According to r²SCAN, the (110) surface of TiPt2Cu (P4/mmm) (6.8 Å film) has a theoretical energy band gap of 0.00 eV.

At the HSE03 level, rhombohedral AlCl3 (R-3, no. 148) shows a theoretical energy band gap of 6.60 eV.

According to HSE06, a (100) slab of YRu2GeSi (approx. thickness 8 Å, Ni instead of the outermost Ru) has a theoretical energy band gap of 0.00 eV.

According to HSE06, tetragonal TaV4Mo5 (P4/mmm, no. 123) has a theoretical energy band gap of 0.00 eV.

At the PBEsol level, a (11-20) slab of LaYCu2Si2 (thickness: approx. 8 Å, indexing: ordered cell, substitution: Au for outermost Cu) shows a theoretical energy band gap of 0.00 eV.

According to HSE03, a (110)-oriented orthorhombic CoNiSi surface (Pnma, no. 62) (slab thickness = 4.4 Å) has a theoretical energy band gap of 0.00 eV.

At the DD-r2SCANH level, tetragonal Tl2AlF5 (I4mm, no. 107) shows a theoretical energy band gap of 7.38 eV.

According to mTASK, a (111)-oriented fluorite-type UN2 surface (slab thickness = 18.1 Å) has a theoretical energy band gap of 1.14 eV.